Calculated properties

formula, symmetry, theory, calculated band gap [eV]
Li2MgIr, Fm-3m, r2SCAN, 0.0